compound; space group; system; method; remark; result
amorphous SiO2 bearing 4.1 OH groups per square nanometer; -; "F atom (in FN; bonded to N; accepting an H bond from O) of reacted NF3 (split into FNO (with O from the slab, with no bond to the surface) and 2 × F (on Si)), coverage 0.69 per nm²"; r2SCAN ΔSCF on r2SCAN+rVV10 geometries; "not checked against measurements; one small patch, and a learned potential made the glass; the surface is metastable, as it has a lower form; other products may be lower; less sure, as electrons probably drifted into a level that the hole pulls down"; "core-level F 1s binding-energy shift (relative to F bonded to N in gaseous NF3) -4.08 eV; final-state (screening) part of the F 1s shift (relative to F bonded to N in gaseous NF3) -1.84 eV"
Ga1 In1 O4 Zn1; R3m, no. 160; Mg at the Ga position (Mg_Ga); r2SCAN with HSE06 band edges; "a further charge may be stable; this method missed its lab check"; "highest stable charge 0.00 e; lowest stable charge -1 e"
free-standing (100) slab of monoclinic (P21/c) HfO2 with 6 cation layers; -; with 1 HF taken up on each face per 27 Å² cell; r2SCAN+rVV10; not checked against measurements; "spacing between cation layers 1 and 2 (counted from the surface, mean of both faces) 2.246 Å; spacing between cation layers 2 and 3 (counted from the surface, mean of both faces) 2.784 Å; spacing between cation layers 3 and 4 (counted from the surface, mean of both faces) 2.236 Å"
bare ruthenium(0001); -; "bis(cyclopentadienyl)ruthenium adsorbed on a full inhibitor layer of butanethiol (bound by BuSH → C4H9S* + ½ H2; 5.7 per nm²), 1.57 nm² cell, gas at 10 Pa"; transition-state theory on r2SCAN+rVV10; "not checked against measurements; with estimated vibrations"; log10 of the equilibrium fractional coverage by the intact molecule, ignoring reactions (250 °C) -8.2
Zn(C2H5)(acac)(ads) on Mo(110); -; acac: acetylacetonate; rev-vdW-DF2; some starts fell apart, so it may be short-lived; "longest Zn-O bond length within the adsorbate 2.27 Å; longest C-O bond length within the adsorbate 1.39 Å; C-H bond length within the adsorbate 1.16 Å"
Mo(NH2)Cl4* dissociation to Mo(NH)Cl4* and H* on the Mo/N termination of β-Mo2N(001); -; -; optB88-vdW//rev-vdW-DF2; this method puts whole depositions too far uphill; reaction energy (each species adsorbed separately) 0.09 eV
e + TeOCl → O + TeCl+ + 2e (dissociative ionization, gas phase); -; -; r2SCAN-D4//ωB97X-D3(BJ); not checked against measurements; thermochemical threshold energy at 0 K 12.64 eV
Si(100)-2×1:H, with a single H on every dimer atom; -; reaction Mo(MeCp)(CO)2(NO) → Mo(MeCp)(CO)(NO)* + CO (Mo(MeCp)(CO)2(NO) = dicarbonyl(methylcyclopentadienyl)(nitrosyl)molybdenum), 1.18 nm² cell; ωB97M-V//r2SCAN+rVV10; r2SCAN+rVV10 missed its lab check on barriers; "activation barrier (from the adsorbed state) 1.53 eV; transition-state energy (relative to the separated reactants) 0.82 eV"
perovskite-structured LaLuO3; -; (001) film at +2% biaxial strain, space group P21/m; r2SCAN+rVV10; not checked against measurements; "effective coordination number of Lu 6; largest displacement of Lu from its ideal site 0.00 Å; largest displacement of O from its ideal site 0.73 Å"
gas-phase electron-impact dissociative ionization SnCl2(OH)2 + e⁻ → OH⁺ + SnCl2(OH) + 2e⁻; -; -; r2SCAN-D4//ωB97X-D3(BJ); not checked against measurements; thermochemical threshold energy at 0 K 16.47 eV
Ag_Pt point defect in suspended monolayer 1T-PtSe2; -; -; r2SCAN+rVV10; not checked against measurements; formation energy when neutral (from fcc Ag and fcc Pt) 2.41 eV
solid Zn(C7H9N)2(C2H3OS)2 (C7H9N has SMILES Cc1cncc(C)c1, C2H3OS has SMILES CC(=O)[S-]); -; molecular crystal, space group P-1, 2 formula units per primitive cell; r2SCAN+rVV10//rev-vdW-DF2; the same calculation in rev-vdW-DF2 missed its lab check on differences between like compounds; "static sublimation energy (no vibrations) 194.5 kJ/mol; sublimation enthalpy at 298 K (estimated as the static energy minus 2RT) 189.5 kJ/mol"
hydrogenated amorphous silicon carbonitride (SiCN:H) with 21% H (modelled as Si46N32C26H28); -; reaction Si-N + NH3 → Si-NH2 + H-N of one molecule with one Si-N bond, lowest found in a search over such bonds; r2SCAN on r2SCAN+rVV10 geometries; "the same calculation in r2SCAN+rVV10 missed its lab check on reaction energies; the glass is a bond-switching model; this glass's gap and easiest reactions may be those of defects"; reaction energy (from the free gas and the empty glass, negative if favourable) -0.89 eV
bare tungsten(110); -; "reaction [C5H14NSi]* + Hf(NEtMe)4 → NEtMe* + [C5H14NSi]Hf(NEtMe)3* (Hf(NEtMe)4 = tetrakis(ethylmethylamido)hafnium) at a full inhibitor layer of (dimethylamino)trimethylsilane (bound by SiMe3(NMe2) → SiC5H14N* + ½ H2; 2.0 per nm²), 1.48 nm² cell, gas at 10 Pa"; transition-state theory on r2SCAN+rVV10; "not checked against measurements; from a constrained structure, not a true saddle; the final products' energy is unknown; with estimated vibrations"; "log10 of the net rate per site in s⁻¹, ignoring competing reactions (150 °C) -26.5; log10 of the net rate per site in s⁻¹, ignoring competing reactions (250 °C) -22.9; log10 of the net rate per site in s⁻¹, ignoring competing reactions (350 °C) -20.3"
theta-Al2O3; -; diffusion of Al-site Si via Al vacancies, path: the lowest for long-range travel along one line, charge -2; HSE; "a rival form or path lies close; not checked against measurements"; "lowest principal value of the saddle's elastic dipole less the ground state's orientation average (positive if it expands the crystal) -8.0 eV; middle principal value of the saddle's elastic dipole less the ground state's orientation average (positive if it expands the crystal) -3.1 eV; highest principal value of the saddle's elastic dipole less the ground state's orientation average (positive if it expands the crystal) 17.5 eV"
W substitution for Cu at the (101)[010] symmetric tilt GB in CuAl2 (θ phase); -; one solute atom per 0.92 nm²; RPBE; "not checked against measurements; a lower structure of the clean boundary exists"; segregation energy from a substitutional site in bulk CuAl2 (negative if bound) (most stable site) -0.11 eV
amorphous Ga-Zn oxide (Ga:Zn = 1:1); -; "Zn atom (neighbours O at 1.88, 1.94 and 1.94 Å; nearest metal Ga at 2.80 Å; 2.35 Å from the defect) at an O vacancy holding one H (charge 0; as H on metal; the missing O was bonded to 1 Ga and 3 Zn; nearest metals Zn at 1.7 Å, Zn at 2.0 Å, Ga at 2.2 Å, Zn at 2.3 Å and Ga at 3.3 Å)"; r²SCAN; "not checked against measurements; a learned potential made the glass; the isotropic part lacks core polarization; this form is never the stable one in HSE06"; "isotropic ⁶⁷Zn hyperfine coupling 39.0 MHz; principal ⁶⁷Zn hyperfine value (smallest in size) 30.0 MHz; principal ⁶⁷Zn hyperfine value (middle in size) 37.6 MHz; principal ⁶⁷Zn hyperfine value (largest in size) 49.2 MHz"
CHCHCCH(ads) → CHCHC(ads) + CH(ads) on Rh(211); -; -; harmonic transition-state theory on RPBE//rev-vdW-DF2; -; "log10 of the forward rate constant in s⁻¹ (200 °C) 6.8; log10 of the forward rate constant in s⁻¹ (300 °C) 7.8; log10 of the forward rate constant in s⁻¹ (400 °C) 8.6; log10 of the backward rate constant in s⁻¹ (300 °C, per site at unit coverages) 2.1"
an extra Sb atom in organosilicate glass (SiCOH) with two methyl groups to three Si; -; charge 0, mean over cells' lowest sites; DD-PBE0 on r2SCAN geometries; "not checked against measurements; the glass is a bond-switching model"; solution energy (against a free Sb atom) -0.12 eV
Mo1 Si2; I4/mmm, no. 139; W at the Si position (W_Si); RPBE + defect scattering theory; "not checked against measurements; only the initial slope, as a whole at.% may add far less; may not be converged with the cell's size"; residual resistivity in the dilute limit (averaged over directions) 70.2 μΩ cm per at.%
amorphous Si3N4 with NH2 and NH surface densities of 4.3 and 4.3 nm⁻²; -; etch step (*N)3SiF + H2O(g) → (*N)2SiF(OH) + *NH (H2O breaking the Si-N back bond), at the Si that starts bonded to F at 1.61, N at 1.74, N at 1.74 and N at 1.75 Å, whose 1.74 Å bond breaks, 1.16 nm² cell; rev-vdW-DF2//r2SCAN+rVV10; "not checked against measurements; its edge-sharing tetrahedra may be unusually reactive; one patch of a glass that a learned potential made; one site of one small amorphous model; the surface is metastable, as it has a lower form"; reaction energy (from the separated reactants to the product) -0.63 eV